Calculated properties

Task: estimate the r2SCAN+rVV10 result for Co3Pd5 (P4/mmm).
Answer: magnetic moment 0.98 μB/atom

Q: What does r²SCAN give for monoclinic CrSi31O64 (C2) (remark: the magnetic order is undecided)?
A: The magnetic moment is 0.02 μB/atom.

Q: What does HSE06 give for TlAgSe (Pnma)?
A: The magnetic moment is 0.00 μB/atom.

Q: What does r2SCANh give for monoclinic copper cadmium indium selenide Cu2CdIn2Se5 (Cm)?
A: The magnetic moment is 0.00 μB/atom.

Task: estimate the r²SCAN result for cubic scandium silicide Sc3Si (Pm-3m).
Answer: magnetic moment 0.63 μB/atom

Q: What does r²SCAN give for rock-salt scandium monosulfide?
A: The magnetic moment is 0.00 μB/atom.

Task: estimate the r²SCAN result for trigonal Ce3P2Te (P-3m1) (remark: the magnetic order is undecided).
Answer: magnetic moment 0.00 μB/atom

Q: What does r²SCAN give for tetragonal intermetallic ReCo5Al4 (P4/mmm)?
A: The magnetic moment is 0.00 μB/atom.

Q: What does r²SCAN give for rhombohedral barium platinum boride Ba3Pt7B2 (R-3m)?
A: The magnetic moment is 0.00 μB/atom.

Task: estimate the r2SCAN+rVV10 result for cubic intermetallic CeSn3 (Pm-3m).
Answer: magnetic moment 0.00 μB/atom

Task: estimate the r2SCAN+rVV10 result for orthorhombic CaAlO(BO3) (Ccc2).
Answer: magnetic moment 0.00 μB/atom

Task: estimate the revTPSS result for orthorhombic intermetallic ThCo2Ni3 (Cmmm).
Answer: magnetic moment 0.50 μB/atom

Q: What does r²SCAN give for monoclinic Cs2SeS (P21/c)?
A: The magnetic moment is 0.00 μB/atom.

Task: estimate the r2SCAN+rVV10 result for orthorhombic zinc germanate (Pnma).
Answer: magnetic moment 0.00 μB/atom

Task: estimate the r²SCAN result for orthorhombic LiWO2(PO4) (Pna21).
Answer: magnetic moment 0.00 μB/atom

Q: What does r²SCAN give for triclinic zirconium tantalum oxide Zr15TaO32 (P1)?
A: The magnetic moment is 0.00 μB/atom.

Task: estimate the r2SCAN+rVV10 result for Pb31MoSe32 (I4/mmm) (remark: the magnetic order is undecided).
Answer: magnetic moment 0.06 μB/atom

Q: What does r²SCAN give for monoclinic silver neptunium oxide AgNpO4 (P21/c)?
A: The magnetic moment is 0.00 μB/atom.

Task: estimate the HSE06 result for orthorhombic barium tin oxide Ba3SnO (Imma).
Answer: magnetic moment 0.00 μB/atom

Q: What does r2SCAN+rVV10 give for cubic calcium orthogermanate (Fd-3m)?
A: The magnetic moment is 0.00 μB/atom.

Task: estimate the r2SCAN+rVV10 result for triclinic Cs8K8Pb15TcCl48 (P1) (remark: the magnetic order is undecided).
Answer: magnetic moment 0.06 μB/atom

Task: estimate the r²SCAN result for Heusler compound Ru2CrSi.
Answer: magnetic moment 0.00 μB/atom

Task: estimate the r2SCAN+rVV10 result for wurtzite zinc sulfide (P63mc).
Answer: magnetic moment 0.00 μB/atom

Task: estimate the r²SCAN result for tetragonal Ag2CdGeSe4 (I-4).
Answer: magnetic moment 0.00 μB/atom

Q: What does HSE06 give for Si4Se3S (Pmn21)?
A: The magnetic moment is 0.00 μB/atom.

Task: estimate the r²SCAN result for AgAuTe (C2/m).
Answer: magnetic moment 0.00 μB/atom

Q: What does r²SCAN give for TaMnCo4 (F-43m)?
A: The magnetic moment is 1.55 μB/atom.

Task: estimate the r²SCAN result for rhombohedral Ag3SF (R3).
Answer: magnetic moment 0.00 μB/atom

Q: What does r2SCAN+rVV10 give for orthorhombic intermetallic YZr2Sn (Cmcm)?
A: The magnetic moment is 0.00 μB/atom.

Task: estimate the r2SCANh result for orthorhombic intermetallic Y3Ni6Zn5 (Immm).
Answer: magnetic moment 0.04 μB/atom

Q: What does r²SCAN give for tetragonal intermetallic GdNi2Sn2 (P4/nmm)?
A: The magnetic moment is 0.00 μB/atom.

Q: What does r²SCAN give for tetragonal intermetallic Hf2NiAl8 (P4/mmm)?
A: The magnetic moment is 0.00 μB/atom.